First-principles data

Tb-Pt-Zn compound TbPtZn in #62; DFT-PBE; incompressibility 103 GPa
lithium copper sulfide LiCuS in #146; hybrid DFT (HSE06); formation energy from the elements -0.86 eV/atom
CuNi2(HPO4)2(OH)2 in P21/c; DFT (r2SCAN); magnetization M 0.00 Bohr magnetons per atom
potassium nickel chloride K2NiCl6 in #123; r2SCAN+rVV10; volume 31.2 Å3/atom